Computed values

According to r2SCAN meta-GGA, LiCaCuS2 (P3m1) has a calculated band-gap energy of 2.15 eV. According to r2SCAN meta-GGA, Sc3ZrN (P2/m) has a mass per unit volume of 4.18 g/cm^3, an energy relative to competing phases of 34 meV/atom, a cohesive energy of 5.36 eV atom⁻¹ and a D(EF) of 0.66 per eV per atom. According to r2SCAN meta-GGA, a Pt3AlO2(10-11) slab (P-3m1) has a surface energy of 1.67 J m⁻². According to r2SCAN meta-GGA, HfTaIr6 (Fm-3m) has a mean atomic volume of 15.1 Å3/atom. At the r2SCAN+U level, CuCoInO4 (P-1) shows a formation energy from the elements of -1.19 eV atom⁻¹. At the r2SCAN+DMFT at 600 K with a fixed double counting, paramagnetic level, Ti3OsIr (I4mm) (double counting: fixed, bands: r2scan, kelvin: 600) shows an energy gap from paramagnetic DMFT of 0.0 eV, a mass enhancement m*/m from DFT+DMFT of 1.09, a linear specific-heat coefficient γ (DMFT, per f.u.) of 4.3 mJ/(mol K²), a largest long-time local moment (z component, paramagnetic DMFT) of 0.07 μB and a largest DMFT instantaneous local moment m_inst along the spin quantisation axis of 1.59 μB. At the HSE06 hybrid DFT level, Rb7InGe8Te12 (R3) shows a calculated smallest valence-to-conduction band separation at the same k-point of 1.96 eV and a calculated fundamental gap including spin–orbit effects of 1.86 eV. According to r2SCAN meta-GGA, VCo3Be2 (Cmmm) has a formation energy from the elements of -0.20 eV atom⁻¹. At the r2SCAN meta-GGA level, CsMn2SbBr2 (Cmcm) shows a mass per unit volume of 4.16 g/cm^3 and a cohesive energy of 3.06 eV atom⁻¹. According to r2SCAN+rVV10, SiAs2S5 (P-1) has a mass per unit volume of 2.93 g/cm^3, an energy relative to competing phases of 11 meV/atom and a cohesive energy of 3.67 eV atom⁻¹. According to PBEsol+DMFT at 600 K with a fixed double counting, paramagnetic, ScZrFe3Ge (P63mc) (double counting: fixed, bands: pbesol, kelvin: 600) has an energy gap from paramagnetic DMFT of 0.0 eV, a mass enhancement m*/m from DFT+DMFT of 2.76, a linear specific-heat coefficient γ (DMFT, per f.u.) of 124.5 mJ/(mol K²), a largest long-time local moment (z component, paramagnetic DMFT) of 1.16 μB and a largest DMFT instantaneous local moment m_inst along the spin quantisation axis of 2.07 μB. At the r2SCAN meta-GGA level, Ru2IrO6 (Pnnm) shows a formation energy from the elements of -1.12 eV atom⁻¹. At the r2SCAN+rVV10 level, ZnTiSb2O6 (P21/c) shows a formation energy from the elements of -1.91 eV atom⁻¹. According to r2SCAN meta-GGA, Hf3GeC2 (P63/mmc) has a magnetic moment per atom of 0.00 μB per atom. According to r2SCAN+rVV10, Ni3PdSb3 (R-3m) has a mass per unit volume of 9.13 g/cm^3, a cohesive energy of 4.21 eV atom⁻¹ and a D(EF) of 0.51 per eV per atom. According to r2SCAN+U+rVV10, PbTiO2 (C2/m) has a magnetic moment per atom of 0.00 μB per atom. According to DFT (PBEsol), Ca3Lu2CrFe4C10 (Amm2) has a mass per unit volume of 6.03 g/cm^3, an energy relative to competing phases of 124 meV/atom and a D(EF) of 0.47 per eV per atom. According to r2SCAN meta-GGA, SrCrTiO6 (P-1) has a mass per unit volume of 4.01 g/cm^3, an energy relative to competing phases of 63 meV/atom and a cohesive energy of 5.75 eV atom⁻¹. According to rev-vdW-DF2, Zr2CI2 (R-3m) has a magnetic moment per atom of 0.00 μB per atom. According to r2SCAN meta-GGA, MgInN (I-4m2) has a magnetic moment per atom of 0.00 μB per atom. At the r2SCAN+rVV10 level, C5H4 (P21/m) shows a calculated band-gap energy of 4.15 eV. At the PBEsol+DMFT at 600 K with no U on the anions and a fixed double counting, paramagnetic level, LiSr4CuNi2N4 (Cmmm) (double counting: fixed, bands: pbesol, kelvin: 600) shows an energy gap from paramagnetic DMFT of 0.0 eV, a largest long-time local moment (z component, paramagnetic DMFT) of 0.68 μB and a largest DMFT instantaneous local moment m_inst along the spin quantisation axis of 1.08 μB. According to DD-RSH-CAM, pyrite-type SiN2 has a calculated band-gap energy of 7.34 eV. According to r2SCAN meta-GGA, YNbF6 (P21/m) has a formation energy from the elements of -3.76 eV atom⁻¹.